First-principles data

DFT-PBEsol run on RbSeO₂F (space group P2₁/m, monoclinic) finished: formation energy from the elements = -1.58 eV atom⁻¹
r²SCAN+SOC run on Ta₃Nb₂W₃ (space group Immm, orthorhombic) (remark: doubtful: it includes the strain energy of another functional's geometry) finished: formation energy from the elements = -0.07 eV atom⁻¹
DFT-r2SCAN run on Sc4Bi3Se (space group Cmmm) finished: formation energy from the elements = -1.07 eV atom⁻¹
DFT-r2SCAN run on Nb₂MoCo₆Al₃ (space group P4/mmm, tetragonal) (remark: doubtful: it includes the strain energy of another functional's geometry) finished: formation energy from the elements = -0.24 eV atom⁻¹
DFT-r2SCAN run on Mg₇S₂Te₅ (space group R3m, rhombohedral) finished: formation energy from the elements = -1.17 eV atom⁻¹
MACE-MPA-0 (machine-learned potential) run on PbSnZn₂Te₄ (space group C2/m, monoclinic) (remark: doubtful: it relaxed to a cell whose proportions differ from the given one's by over 8%) finished: formation energy from the elements = -0.28 eV atom⁻¹
DFT-HSE06 run on Ca₄MgTe₄S (space group Immm, orthorhombic) finished: formation energy from the elements = -1.71 eV atom⁻¹
mBEEF run on Co₃CuAl₄ (space group P4/mmm, tetragonal) (remark: doubtful: it includes the strain energy of another functional's geometry) finished: formation energy from the elements = -0.60 eV atom⁻¹
TM run on Ge₉C₇ (space group P3m1, trigonal) (remark: doubtful: it includes the strain energy of another functional's geometry) finished: formation energy from the elements = 0.68 eV atom⁻¹
DFT-PBEsol run on MgCdHg₂Se₄ (space group P3m1, trigonal), P3m1 order with 30% unlike pairs finished: formation energy from the elements = -0.53 eV atom⁻¹
DFT-r2SCAN run on CaGeTe₂O₈ (space group R3̄m, rhombohedral) finished: formation energy from the elements = -1.29 eV atom⁻¹
SCAN run on Mg₃VIr₄ (space group R3̄m, rhombohedral) (remark: doubtful: it includes the strain energy of another functional's geometry) finished: formation energy from the elements = -0.55 eV atom⁻¹